{"formula": "SiH2(NEt2)2 adsorbed on Si(110), with one H on each top Si atom", "case": "adsorbed as the whole molecule, 0.60 per square nanometre", "xc": "RPBE-D3//r²SCAN+rVV10", "remark": "not checked against measurements", "adsorption energy (negative if bound) [eV]": -0.53}
{"formula": "O2 adsorbed on the clean α-MoO3(010) surface", "case": "adsorbed as the whole molecule, 0.77 per square nanometre", "xc": "rev-vdW-DF2//r²SCAN+rVV10", "remark": "not checked against measurements", "adsorption energy (negative if bound) [eV]": -0.08}
{"formula": "GeH2/hydroxylated α-Al2O3(0001), bridging OH density 15.3 nm⁻²", "case": "adsorbed as the whole molecule, 0.73 per square nanometre", "xc": "HSE06-D3//r²SCAN+rVV10", "remark": "not checked against measurements", "adsorption energy (negative if bound) [eV]": -1.67}
{"formula": "adsorbed SiCl4 on 4H-SiC(0001):H with every surface Si site bearing one H", "case": "adsorbed as the whole molecule, 1.02 per square nanometre", "xc": "r²SCAN+rVV10 in VASP", "remark": "not checked against measurements", "adsorption energy (negative if bound) [eV]": -0.30}
{"formula": "HI adsorbed on bare RuAl(110)", "case": "coverage 1.00 per nm², intact", "xc": "r²SCAN+rVV10", "remark": "this method missed its lab check; at best metastable, as a reacted form is lower in r2SCAN+rVV10", "adsorption energy (negative if bound) [eV]": -0.92}
{"formula": "HCl on hydroxylated monoclinic HfO2(-111) with 2.3 terminal and 2.3 bridging OH per nm²", "case": "adsorbed as the whole molecule, 0.76 per square nanometre", "xc": "rev-vdW-DF2//r²SCAN+rVV10", "remark": "not checked against measurements; at best metastable, as a reacted form is lower in r2SCAN+rVV10", "adsorption energy (negative if bound) [eV]": -0.51}
{"formula": "H2 adsorbed on amorphous Si3N4 with 4.3 NH2 and 4.3 NH per nm²", "case": "adsorbed as the whole molecule, 0.86 per square nanometre", "xc": "HSE06-D3//r²SCAN+rVV10", "remark": "not checked against measurements; one small patch, and a learned potential made the glass; the surface is metastable, as it has a lower form", "adsorption energy (negative if bound) [eV]": -0.13}
{"formula": "Zr(NEtMe)4 adsorbed on fluorinated wurtzite ZnO(10-10), with 11.9 F per nm²", "case": "coverage 0.50 per nm², intact", "xc": "HSE06-D3//r²SCAN+rVV10", "remark": "not checked against measurements; the surface is metastable, as it has a lower form; a bond of the surface opens", "adsorption energy (negative if bound) [eV]": -2.78}